Calculated properties

| crystal | space group | functional | remark | energy of formation [eV/atom] |
|---|---|---|---|---|
| Sn5CdSe6 | No. 12 | PET-MAD-S 1.6 (machine-learned potential) | - | -0.45 |
| Hf2ZnN | No. 166 | HSE06 | doubtful: it includes the strain energy of another functional's geometry | -0.99 |
| Zr2NbSb | No. 40 | TM | doubtful: it includes the strain energy of another functional's geometry | -0.44 |
| PbSnZn2Te4 | No. 82 | HSE06 | - | -0.31 |